Simulation summary

Within r2SCAN+rVV10, TaN(10-11) [P-62m] grown on Cd2GeAs4(001) [Pnma] is found to have a shortest interfacial contact distance of 2.26 Å and an interface dipole of -0.501 eV. ZnTe(110) [F-43m] grown on TiNiSn(110) [F-43m] was studied in r2SCAN+rVV10, where its work of interfacial separation equals 2.09 J m-2, its shortest interfacial contact distance equals 2.51 Å and its interface dipole equals -0.330 eV. a Ta(110)/Al2O3(01−12) (corundum structure) stack was studied in r2SCAN+rVV10 with HSE06 band edges, where its barrier height ΦBn equals 3.57 eV. The (103) surface plane of Nb2V [#139] was studied in DFT-r2SCAN, where its E_surf equals 2.20 J m-2. BaMg2P2(0001) [P-3m1] grown on MgGeO3(110) [C2/c] was studied in r2SCAN+rVV10, where its work of interfacial separation equals 0.820 J m-2, its shortest interfacial contact distance equals 1.97 Å and its interface dipole equals -0.182 eV. the Ga0.9375Al0.0625N/In0.1875Al0.5Ga0.3125N heterojunction, coherently strained to (10−10)-oriented GaN was studied in HSE06 + spin-orbit coupling (remark: this method failed a lab check: barrier for holes), where its valence-band edge of Ga0.9375Al0.0625N above that of In0.1875Al0.5Ga0.3125N equals 0.135 eV. a Pb(111)/TaC(110) (rock salt structure) stack was studied in r2SCAN+rVV10, where its work of separation (WoS) equals 2.22 J m-2, its metal–substrate work of adhesion Wa (not exceeding 2σ_metal) equals 0.931 J m-2, its angle of contact equals 0 degrees and its equilibrium interface separation deq equals 2.26 Å. CaCO3(21-34) [R-3c] deposited on ZnS(110) [F-43m] was studied in r2SCAN+rVV10 with HSE06 band edges, where its valence-band edge of CaCO3 above that of ZnS equals -1.98 eV and its conduction-band edge of CaCO3 above that of ZnS equals 1.75 eV. an In(101)/Mo-terminated MoC(0001) (tungsten carbide structure) stack was studied in r2SCAN+rVV10, where its work of separation (WoS) equals 2.85 J m-2, its metal–substrate work of adhesion Wa (not exceeding 2σ_metal) equals 1.03 J m-2, its angle of contact equals 0 degrees and its equilibrium interface separation deq equals 2.40 Å. SrN2O6(111) [Pa-3] grown on ZnF2(101) [P4_2/mnm] was studied in r2SCAN+rVV10, where its work of interfacial separation equals 0.603 J m-2, its shortest interfacial contact distance equals 2.01 Å and its interface dipole equals 0.618 eV. Within r2SCAN+rVV10 with HSE06 band edges, P-3m1 Sb2Te(0001) on P63/mmc SrCuAs(11-20) (remark: this method failed a lab check: a barrier's change between two metals on one substrate) is found to have a barrier height ΦBn of 0.476 eV and a barrier height ΦBp of 0.0481 eV. Within r2SCAN+rVV10 with HSE06 band edges, Na2Se(111) [Fm-3m] deposited on InAs(110) [F-43m] is found to have a valence-band edge of Na2Se above that of InAs of -1.23 eV and a conduction-band edge of Na2Se above that of InAs of 1.42 eV.